First-principles data

Compound	Space group	Method	Result
YMnTe3	Pnma	r2SCAN+rVV10	calculated density 6.25 g/cm^3; E_hull (compound itself excluded from the hull) 52 meV per atom; energy of cohesion 4.09 eV/atom; DOS at the Fermi level 0.31 per eV per atom
MnBe4Al	F-43m	derived from the RPA on the volume (on r2SCAN's orbitals)	ρ_RPA 3.44 g/cm^3
CoHf2O5	Cc	r2SCAN+U	largest local moment 2.56 Bohr magnetons; magnetisation μ_0M 0.00 T; min(E_non-FM) − E_FM -5 meV per magnetic atom
MnFe5 (1 1 0)	F-43m	r2SCAN	surface energy per unit area 2.03 J/m^2